Relaxed structures from a DFT study of Mg on Si's site at the C core of the Frank partial of vacancy type in SiC (P63mc)

They can include metastable forms and reference structures, such as a clean host or a free molecule. Learned potentials proposed many of the starting structures, and made any amorphous part.

The defect in the dipole's cell (C360MgSi359, charge +1, net moment 1 μB), relaxed in r2SCAN:
720
Lattice="15.9459 -19.0004 0.0069 16.0182 19.0004 0.1043 0 0 12.3107" pbc="T T T"
C 15.936 -9.072 0.033
Si 19.472 -8.426 0.05
C 21.251 -8.983 0.052
C 14.199 -6.491 0.05
C 19.481 -6.54 0.072
Si 15.985 -5.93 0.068
Si 21.236 -5.859 0.075
C 16.033 -4.059 0.104
C 21.253 -3.994 0.094
C 10.72 -3.73 0.066
Si 17.797 -3.436 0.109
Si 12.557 -3.349 0.102
C 17.873 -1.563 0.148
C 8.992 2.917 0.098
Si 10.749 3.78 0.141
Si 21.248 3.987 0.146
Si 16.034 4.058 0.147
C 10.693 5.624 0.109
Si 7.111 5.779 0.063
C 21.274 5.848 0.106
C 16.009 5.93 0.12
Si 12.464 6.388 0.113
Si 17.771 6.571 0.113
C 7.125 7.677 0.06
C 12.47 8.261 0.093
C 17.767 8.462 0.09
Si 10.662 8.695 0.083
Si 15.992 9.079 0.089
C 10.664 10.572 0.063
C 12.687 -1.517 0.184
Si 10.983 -0.882 0.239
Si 16.136 -0.936 0.158
Si 21.358 -0.912 0.15
C 16.123 0.929 0.188
Si 14.392 1.552 0.198
Si 19.539 1.551 0.219
C 14.292 3.41 0.154
C 19.49 3.421 0.153
C 11.04 0.911 0.263
C 21.274 0.916 0.302
Si 9.259 1.116 0.266
Mg 6.333 0.382 1.196
C 25.257 0.461 1.348
C 8.009 -3.368 1.404
Si 4.432 -2.301 1.437
C 4.345 -0.426 1.409
Si 0.776 0.323 1.44
C 16.779 -16.75 1.48
C 18.616 -14.189 1.528
C 13.232 -14.039 1.505
Si 15.03 -13.488 1.518
C 15.042 -11.569 1.546
C 9.73 -11.105 1.52
Si 13.286 -10.827 1.539
C 7.945 -8.4 1.502
Si 11.517 -8.16 1.541
C 6.165 -5.692 1.481
Si 7.973 -5.268 1.46
C 2.613 -2.931 1.455
Si 24.227 -1.102 1.54
C 30.883 -0.307 1.546
Si 27.183 0.531 1.483
C 6.361 2.536 1.512
Si 2.661 2.885 1.485
Si 20.398 -13.487 1.554
C 20.398 -11.565 1.575
Si 18.604 -10.985 1.565
C 18.597 -9.087 1.583
C 13.268 -8.934 1.556
C 23.925 -8.735 1.6
Si 16.829 -8.454 1.579
Si 22.117 -8.295 1.597
C 16.845 -6.565 1.604
C 22.118 -6.429 1.611
C 11.525 -6.277 1.559
Si 18.611 -5.933 1.614
Si 13.344 -5.841 1.592
Si 23.866 -5.705 1.601
C 18.647 -4.06 1.642
C 13.401 -3.988 1.637
C 23.844 -3.886 1.598
Si 15.187 -3.421 1.648
Si 20.398 -3.401 1.642
Si 9.826 -3.073 1.611
Si 25.497 -2.973 1.593
C 29.107 -2.933 1.57
C 27.364 2.519 1.566
Si 29.185 3.025 1.581
Si 8.014 3.381 1.624
Si 23.876 3.797 1.578
C 8.046 5.27 1.612
C 23.931 5.643 1.59
Si 25.753 5.998 1.604
Si 9.779 6.126 1.641
Si 20.414 6.504 1.643
C 9.8 8.001 1.624
Si 7.982 8.391 1.604
C 15.123 8.424 1.633
C 20.416 8.386 1.622
Si 23.993 8.712 1.61
Si 13.331 8.948 1.629
Si 18.655 9.074 1.625
C 13.32 10.845 1.607
C 18.64 10.971 1.607
Si 11.512 11.306 1.601
Si 22.2 11.399 1.604
Si 16.855 11.629 1.605
C 11.496 13.218 1.59
C 16.835 13.545 1.586
Si 13.217 14.09 1.583
Si 18.628 14.162 1.582
Si 14.968 16.754 1.56
C 15.274 -1.554 1.694
C 20.49 -1.541 1.683
Si 13.551 -0.92 1.717
Si 18.732 -0.936 1.691
C 13.554 0.924 1.742
C 18.693 0.928 1.748
Si 16.959 1.563 1.725
C 11.676 3.325 1.691
C 16.893 3.438 1.69
C 22.09 3.358 1.689
Si 13.414 3.996 1.687
Si 18.641 4.055 1.688
C 13.371 5.845 1.657
C 18.639 5.93 1.656
Si 15.128 6.54 1.655
C 9.913 -1.227 1.785
Si 11.822 1.516 1.786
Si 22.167 1.513 1.88
C 8.694 -0.3 2.132
C 7.453 -0.738 2.712
Si 24.477 1.274 2.834
Si 7.187 -2.628 2.93
Si 3.529 0.293 2.925
C 14.038 -16.692 3.011
Si 15.87 -16.096 3.022
Si 12.381 -13.301 3.048
Si 8.85 -7.871 3.042
C 8.839 -5.974 3.021
Si 5.305 -4.971 3.014
C 5.342 -3.029 2.979
C 1.684 -0.326 2.984
C 28.055 -0.27 3.045
C 3.586 2.245 3.011
Si 5.396 2.982 3.024
C 15.912 -14.17 3.053
Si 17.709 -13.548 3.069
C 17.717 -11.629 3.098
C 12.384 -11.388 3.073
Si 15.941 -10.968 3.09
Si 21.26 -10.868 3.125
Si 10.638 -10.579 3.063
C 15.936 -9.072 3.111
C 21.251 -8.983 3.131
C 10.603 -8.688 3.073
Si 14.18 -8.37 3.103
Si 19.472 -8.426 3.128
Si 24.799 -8.031 3.141
C 14.199 -6.491 3.128
C 19.481 -6.54 3.15
C 24.801 -6.163 3.139
Si 15.985 -5.93 3.146
Si 10.666 -5.597 3.1
Si 26.522 -5.263 3.136
Si 22.992 -3.312 3.137
C 26.492 -3.335 3.13
Si 28.157 -2.332 3.104
C 23.154 -1.417 3.111
Si 29.953 0.355 3.081
C 24.696 3.092 3.096
Si 26.542 3.322 3.115
C 5.367 4.929 3.102
C 26.6 5.244 3.139
Si 7.111 5.776 3.141
Si 23.073 6.323 3.14
C 7.125 7.675 3.142
C 23.075 8.197 3.147
C 10.664 10.571 3.143
C 21.302 10.836 3.146
C 15.973 10.979 3.149
Si 14.175 11.555 3.143
Si 19.535 11.577 3.144
C 14.146 13.494 3.125
C 19.523 13.494 3.124
Si 15.926 14.185 3.121
C 15.897 16.113 3.103
Si 17.718 16.746 3.091
Si 21.236 -5.859 3.153
C 16.032 -4.059 3.18
C 21.253 -3.995 3.172
C 10.716 -3.729 3.152
Si 17.797 -3.436 3.186
Si 12.553 -3.35 3.179
C 17.871 -1.563 3.225
Si 16.133 -0.936 3.233
Si 21.359 -0.912 3.228
C 8.985 2.889 3.175
C 14.291 3.409 3.23
C 19.49 3.421 3.231
Si 10.734 3.766 3.217
Si 21.248 3.988 3.223
Si 16.033 4.058 3.225
C 10.69 5.617 3.186
C 21.274 5.848 3.184
C 16.009 5.93 3.197
Si 12.461 6.384 3.192
Si 17.771 6.57 3.191
C 12.469 8.259 3.172
C 17.767 8.461 3.169
Si 10.662 8.694 3.162
Si 21.32 8.947 3.157
Si 15.992 9.078 3.168
C 12.676 -1.517 3.251
Si 10.969 -0.885 3.31
C 11.009 0.905 3.332
C 16.119 0.93 3.262
Si 14.386 1.551 3.271
Si 19.539 1.551 3.296
C 21.274 0.916 3.38
Si 9.203 1.066 3.456
Si 6.284 0.266 4.302
C 4.475 -0.359 4.448
C 25.257 0.461 4.426
Si 7.976 -5.272 4.55
C 8.011 -3.38 4.5
C 2.627 -2.904 4.529
Si 4.455 -2.317 4.504
Si 0.77 0.324 4.518
C 16.778 -16.751 4.558
C 18.614 -14.191 4.606
C 13.232 -14.039 4.583
Si 15.029 -13.488 4.596
Si 20.393 -13.486 4.635
C 15.042 -11.569 4.624
C 9.73 -11.105 4.598
Si 18.602 -10.984 4.644
Si 13.286 -10.827 4.617
C 13.268 -8.934 4.634
C 7.945 -8.399 4.582
Si 11.517 -8.16 4.619
C 11.526 -6.276 4.638
C 6.165 -5.693 4.559
C 29.107 -2.933 4.648
Si 24.227 -1.101 4.618
C 30.881 -0.306 4.628
Si 27.183 0.531 4.561
C 6.338 2.308 4.553
C 27.364 2.519 4.644
Si 2.659 2.884 4.551
Si 14.967 16.755 4.638
C 20.396 -11.565 4.66
C 18.597 -9.087 4.661
C 23.925 -8.737 4.679
Si 16.829 -8.454 4.656
Si 22.118 -8.296 4.675
C 16.845 -6.565 4.681
C 22.118 -6.43 4.689
Si 18.611 -5.933 4.692
Si 13.344 -5.84 4.669
Si 23.866 -5.705 4.679
C 18.647 -4.061 4.719
C 13.401 -3.987 4.713
C 23.844 -3.886 4.677
Si 15.186 -3.421 4.724
Si 20.398 -3.401 4.719
Si 9.819 -3.039 4.692
Si 25.497 -2.973 4.672
Si 29.185 3.025 4.659
Si 8.027 3.325 4.698
Si 23.876 3.797 4.656
C 8.027 5.229 4.69
C 23.931 5.643 4.667
C 13.37 5.842 4.735
C 18.639 5.93 4.734
Si 25.753 5.997 4.681
Si 9.777 6.11 4.717
Si 15.126 6.538 4.733
Si 20.414 6.504 4.721
C 9.797 7.99 4.702
Si 7.981 8.388 4.682
C 15.123 8.423 4.711
C 20.416 8.386 4.701
Si 23.993 8.712 4.688
Si 13.331 8.947 4.707
Si 18.654 9.074 4.704
C 13.32 10.844 4.686
C 18.641 10.971 4.687
Si 11.512 11.305 4.68
Si 22.2 11.399 4.683
Si 16.858 11.632 4.683
C 11.496 13.218 4.668
C 16.841 13.554 4.664
Si 13.217 14.091 4.661
Si 18.637 14.169 4.658
C 15.271 -1.554 4.767
C 20.49 -1.541 4.76
Si 13.546 -0.92 4.791
Si 18.732 -0.936 4.768
C 13.552 0.923 4.813
C 18.693 0.928 4.823
Si 16.958 1.563 4.8
C 11.673 3.319 4.765
C 16.893 3.438 4.766
C 22.09 3.358 4.767
Si 13.41 3.993 4.763
Si 18.641 4.055 4.765
C 9.94 -1.191 4.878
Si 11.816 1.506 4.857
Si 22.166 1.513 4.958
C 8.772 -0.094 5.135
C 7.33 -0.582 5.587
Si 24.477 1.275 5.911
Si 7.186 -2.539 5.968
C 1.713 -0.323 6.047
Si 3.547 0.313 6.014
C 14.038 -16.692 6.09
Si 15.87 -16.096 6.1
C 15.911 -14.171 6.132
Si 17.707 -13.551 6.146
Si 12.381 -13.301 6.126
Si 10.637 -10.579 6.14
Si 8.851 -7.87 6.122
C 8.842 -5.974 6.102
Si 5.315 -4.959 6.09
C 5.351 -3.005 6.053
C 28.055 -0.27 6.124
C 3.581 2.243 6.089
Si 5.387 2.928 6.105
C 17.715 -11.632 6.175
C 12.384 -11.387 6.151
Si 15.941 -10.968 6.168
Si 21.261 -10.87 6.202
C 15.937 -9.073 6.188
C 21.253 -8.986 6.21
C 10.603 -8.688 6.151
Si 14.181 -8.37 6.18
Si 19.473 -8.427 6.206
Si 24.8 -8.032 6.219
C 14.2 -6.491 6.205
C 19.482 -6.541 6.228
C 24.801 -6.163 6.217
Si 15.985 -5.931 6.223
Si 21.237 -5.86 6.23
Si 10.667 -5.589 6.175
Si 26.522 -5.263 6.214
C 21.253 -3.995 6.25
C 10.716 -3.718 6.225
Si 22.991 -3.312 6.214
C 26.493 -3.334 6.208
Si 28.157 -2.331 6.182
C 23.154 -1.417 6.189
Si 29.954 0.356 6.16
C 24.696 3.092 6.174
Si 26.542 3.322 6.193
C 5.378 4.885 6.16
C 26.6 5.244 6.216
Si 7.112 5.76 6.217
Si 23.073 6.323 6.218
C 7.125 7.664 6.218
C 23.075 8.197 6.225
C 12.468 8.257 6.249
C 17.767 8.462 6.247
Si 10.661 8.69 6.239
Si 21.32 8.948 6.236
Si 15.992 9.08 6.246
C 10.664 10.568 6.22
C 21.303 10.838 6.225
C 15.975 10.982 6.226
Si 14.176 11.556 6.221
Si 19.538 11.582 6.222
C 14.148 13.496 6.203
C 19.53 13.504 6.202
Si 15.929 14.189 6.199
C 15.904 16.118 6.18
Si 17.726 16.75 6.17
C 16.033 -4.059 6.257
Si 17.797 -3.436 6.263
Si 12.556 -3.346 6.256
C 17.872 -1.563 6.3
C 12.691 -1.516 6.335
Si 16.135 -0.936 6.308
Si 21.358 -0.912 6.305
C 16.121 0.929 6.336
Si 14.388 1.551 6.344
C 8.987 2.874 6.263
C 14.291 3.409 6.306
C 19.49 3.421 6.308
Si 10.736 3.759 6.296
Si 21.247 3.987 6.301
Si 16.033 4.057 6.301
C 10.689 5.611 6.264
C 21.274 5.847 6.262
C 16.009 5.929 6.275
Si 12.46 6.382 6.269
Si 17.771 6.57 6.269
Si 10.986 -0.877 6.386
C 11.047 0.913 6.43
Si 19.538 1.551 6.373
C 21.273 0.916 6.457
Si 9.241 1.047 6.537
Si 6.303 0.272 7.392
C 4.484 -0.352 7.527
C 25.256 0.462 7.503
C 16.781 -16.751 7.635
C 6.17 -5.682 7.636
Si 7.976 -5.246 7.616
C 8.008 -3.335 7.555
C 2.632 -2.9 7.608
Si 4.459 -2.31 7.584
Si 0.786 0.326 7.595
Si 27.182 0.531 7.639
C 6.341 2.301 7.639
Si 2.657 2.885 7.636
C 18.615 -14.195 7.682
C 13.231 -14.039 7.66
Si 15.029 -13.488 7.674
Si 20.4 -13.506 7.706
C 15.041 -11.569 7.701
C 20.4 -11.579 7.731
C 9.73 -11.105 7.676
Si 18.604 -10.99 7.72
Si 13.286 -10.827 7.694
C 18.599 -9.091 7.738
C 13.268 -8.934 7.711
Si 16.83 -8.455 7.734
C 7.944 -8.399 7.658
Si 11.518 -8.158 7.695
C 11.528 -6.275 7.712
Si 13.346 -5.84 7.746
Si 25.497 -2.972 7.749
C 29.111 -2.931 7.725
Si 24.227 -1.101 7.695
C 30.892 -0.305 7.702
C 27.363 2.519 7.722
Si 29.185 3.026 7.737
Si 23.876 3.797 7.733
C 23.931 5.643 7.745
C 11.497 13.218 7.745
C 16.844 13.557 7.742
Si 13.219 14.092 7.738
Si 18.641 14.172 7.737
Si 14.972 16.756 7.716
C 23.925 -8.74 7.756
Si 22.119 -8.295 7.752
C 16.846 -6.566 7.759
C 22.119 -6.429 7.766
Si 18.612 -5.933 7.769
Si 23.866 -5.704 7.756
C 18.647 -4.061 7.796
C 13.405 -3.988 7.789
C 23.843 -3.885 7.754
Si 15.19 -3.421 7.801
Si 20.397 -3.401 7.797
Si 9.824 -3.032 7.766
C 15.283 -1.556 7.846
C 20.489 -1.541 7.837
Si 18.731 -0.936 7.845
Si 8.031 3.325 7.774
C 11.68 3.324 7.846
C 16.893 3.437 7.844
C 22.09 3.358 7.844
Si 13.415 3.996 7.841
Si 18.641 4.055 7.842
C 8.026 5.227 7.769
C 13.372 5.844 7.812
C 18.639 5.929 7.812
Si 25.753 5.998 7.759
Si 9.777 6.108 7.794
Si 15.128 6.54 7.81
Si 20.414 6.505 7.798
C 9.797 7.987 7.779
Si 7.981 8.385 7.758
C 15.123 8.424 7.788
C 20.416 8.386 7.778
Si 23.992 8.712 7.765
Si 13.331 8.947 7.784
Si 18.655 9.075 7.781
C 13.32 10.845 7.763
C 18.642 10.975 7.764
Si 11.512 11.305 7.757
Si 22.203 11.404 7.76
Si 16.859 11.634 7.761
Si 13.563 -0.919 7.867
C 13.575 0.924 7.895
C 18.692 0.928 7.901
Si 11.848 1.513 7.935
Si 16.958 1.562 7.877
C 9.951 -1.191 7.962
Si 22.165 1.513 8.035
C 8.766 -0.121 8.207
C 7.33 -0.59 8.67
Si 7.188 -2.536 9.049
Si 24.476 1.275 8.989
C 5.354 -3.002 9.132
C 1.72 -0.322 9.128
Si 3.558 0.315 9.106
C 14.039 -16.691 9.167
Si 15.871 -16.096 9.18
C 15.911 -14.171 9.208
Si 17.708 -13.552 9.225
Si 12.381 -13.301 9.203
C 12.383 -11.387 9.228
Si 15.941 -10.968 9.245
Si 10.637 -10.578 9.217
C 10.603 -8.687 9.227
Si 8.851 -7.868 9.195
C 8.843 -5.969 9.17
Si 10.67 -5.591 9.248
Si 5.317 -4.956 9.169
C 28.056 -0.269 9.199
Si 29.956 0.356 9.235
C 3.585 2.244 9.171
Si 5.389 2.929 9.193
C 5.379 4.885 9.238
C 17.715 -11.632 9.251
Si 21.261 -10.869 9.275
C 15.937 -9.073 9.266
C 21.253 -8.985 9.284
Si 14.181 -8.37 9.257
Si 19.473 -8.427 9.283
Si 24.8 -8.032 9.295
C 14.2 -6.49 9.283
C 19.481 -6.541 9.305
C 24.801 -6.163 9.294
Si 15.985 -5.931 9.301
Si 21.236 -5.859 9.308
Si 26.522 -5.262 9.29
C 16.033 -4.059 9.336
C 21.253 -3.994 9.327
C 10.724 -3.723 9.295
Si 17.798 -3.437 9.342
Si 12.562 -3.347 9.331
Si 22.991 -3.312 9.292
C 26.493 -3.334 9.285
Si 28.158 -2.331 9.259
C 23.154 -1.417 9.266
C 8.992 2.882 9.34
C 24.696 3.092 9.251
Si 26.542 3.322 9.27
C 26.6 5.244 9.294
C 10.69 5.614 9.342
Si 7.111 5.765 9.293
C 21.274 5.847 9.339
Si 23.073 6.323 9.296
Si 12.462 6.384 9.346
Si 17.771 6.571 9.347
C 7.125 7.666 9.294
C 23.075 8.197 9.303
C 12.469 8.258 9.326
C 17.768 8.463 9.324
Si 10.661 8.691 9.316
Si 21.32 8.95 9.313
Si 15.993 9.081 9.323
C 10.664 10.569 9.297
C 21.304 10.841 9.301
C 15.975 10.983 9.303
Si 14.176 11.557 9.298
Si 19.539 11.583 9.299
C 14.149 13.497 9.28
C 19.532 13.506 9.28
Si 15.931 14.19 9.277
C 15.906 16.119 9.258
Si 17.73 16.752 9.252
C 17.873 -1.564 9.381
C 12.709 -1.518 9.408
Si 16.137 -0.936 9.389
Si 21.357 -0.912 9.383
C 16.126 0.929 9.419
Si 14.397 1.551 9.426
C 14.293 3.41 9.386
C 19.489 3.42 9.386
Si 10.744 3.765 9.373
Si 21.247 3.987 9.378
Si 16.035 4.058 9.38
C 16.01 5.93 9.352
Si 11.014 -0.878 9.454
C 11.065 0.914 9.497
C 21.272 0.916 9.535
Si 19.537 1.551 9.451
Si 9.271 1.065 9.576
Si 6.306 0.288 10.496
C 8.023 -3.362 10.624
C 4.497 -0.351 10.623
C 25.257 0.461 10.581
C 16.783 -16.75 10.713
C 13.232 -14.039 10.738
C 7.946 -8.398 10.734
C 6.17 -5.684 10.714
Si 7.981 -5.26 10.69
C 2.635 -2.898 10.688
Si 4.465 -2.309 10.669
Si 0.778 0.326 10.673
Si 27.183 0.531 10.715
C 6.348 2.316 10.733
Si 2.664 2.883 10.725
C 18.615 -14.193 10.759
Si 15.03 -13.488 10.752
Si 20.394 -13.488 10.78
C 15.042 -11.569 10.779
C 20.396 -11.566 10.802
C 9.73 -11.104 10.753
Si 18.603 -10.985 10.796
Si 13.286 -10.827 10.772
C 18.597 -9.087 10.815
C 13.268 -8.934 10.789
C 23.925 -8.736 10.832
Si 16.829 -8.454 10.811
Si 22.118 -8.295 10.829
Si 11.518 -8.159 10.772
C 16.845 -6.564 10.837
C 22.118 -6.429 10.844
C 11.527 -6.276 10.789
Si 18.611 -5.933 10.847
Si 13.345 -5.84 10.824
Si 23.866 -5.704 10.834
C 23.843 -3.886 10.831
Si 9.836 -3.05 10.836
Si 25.497 -2.973 10.826
C 29.109 -2.932 10.802
Si 24.227 -1.101 10.773
C 30.886 -0.305 10.776
C 27.364 2.519 10.799
Si 29.186 3.025 10.814
Si 8.028 3.343 10.847
Si 23.876 3.797 10.811
C 8.025 5.238 10.844
C 23.931 5.643 10.823
Si 25.753 5.998 10.837
Si 7.981 8.39 10.835
Si 23.993 8.713 10.842
C 13.32 10.845 10.84
C 18.642 10.974 10.841
Si 11.512 11.306 10.833
Si 22.202 11.404 10.838
Si 16.859 11.634 10.838
C 11.497 13.219 10.822
C 16.844 13.557 10.82
Si 13.218 14.091 10.815
Si 18.642 14.174 10.816
Si 14.97 16.756 10.793
C 18.647 -4.061 10.875
C 13.403 -3.987 10.869
Si 15.189 -3.421 10.88
Si 20.397 -3.401 10.875
C 15.279 -1.555 10.928
C 20.49 -1.541 10.916
Si 18.732 -0.936 10.925
C 11.682 3.325 10.926
C 16.893 3.438 10.923
C 22.09 3.358 10.922
Si 13.418 3.997 10.92
Si 18.641 4.055 10.92
C 13.373 5.845 10.89
C 18.639 5.93 10.889
Si 9.778 6.115 10.872
Si 15.129 6.54 10.887
Si 20.414 6.505 10.876
C 9.797 7.992 10.857
C 15.123 8.424 10.865
C 20.416 8.386 10.855
Si 13.332 8.948 10.861
Si 18.655 9.075 10.858
C 9.991 -1.207 11.018
Si 13.557 -0.921 10.951
C 13.572 0.923 10.977
C 18.694 0.928 10.981
Si 11.848 1.516 11.011
Si 16.96 1.562 10.959
Si 22.166 1.513 11.113
C 8.815 -0.193 11.223
C 7.452 -0.686 11.584
Si 7.201 -2.567 12.116
Si 24.477 1.274 12.066
C 14.039 -16.692 12.244
Si 5.315 -4.955 12.248
C 5.357 -3.001 12.212
C 1.695 -0.324 12.196
Si 3.547 0.295 12.216
Si 15.871 -16.096 12.257
C 15.912 -14.17 12.286
Si 17.71 -13.549 12.302
Si 12.381 -13.301 12.281
C 17.717 -11.63 12.329
C 12.384 -11.387 12.306
Si 15.942 -10.968 12.323
Si 10.638 -10.579 12.295
C 10.604 -8.687 12.305
Si 14.18 -8.37 12.335
Si 8.85 -7.871 12.273
C 8.841 -5.975 12.25
Si 10.669 -5.598 12.328
Si 28.157 -2.331 12.336
C 23.154 -1.417 12.344
C 28.056 -0.27 12.277
Si 29.955 0.356 12.313
C 3.594 2.246 12.257
Si 5.4 2.98 12.3
C 24.696 3.092 12.329
Si 26.542 3.322 12.348
C 5.368 4.928 12.302
C 15.9 16.115 12.334
Si 17.723 16.748 12.332
Si 21.259 -10.867 12.353
Si 24.799 -8.031 12.373
C 24.801 -6.162 12.372
Si 26.522 -5.263 12.368
Si 22.991 -3.312 12.37
C 26.492 -3.334 12.362
C 26.6 5.244 12.372
Si 23.073 6.324 12.373
C 23.075 8.197 12.38
Si 21.32 8.948 12.39
C 21.303 10.838 12.378
C 15.974 10.98 12.379
Si 14.175 11.555 12.375
Si 19.538 11.582 12.377
C 14.147 13.495 12.357
C 19.531 13.503 12.358
Si 15.927 14.187 12.355
